[r2SCAN meta-GGA] Fe₂Am₂O₃Se₂ (I4/mmm): formation energy from the elements = -1.9 eV per atom